Cu₂Bi₂O₂SSe in #99 (ε_[001] = +2.4%, uniaxial) was studied in r²SCAN+D3(BJ) (remark: doubtful), where its frequency of the lowest Γ-point optical mode (negative values denote imaginary frequencies) equals 47.05 cm⁻¹.
CrAs2 in C2/m (+3% uniaxial strain along [001]) was studied in r²SCAN, where its V/N equals 15.4 Å3/atom.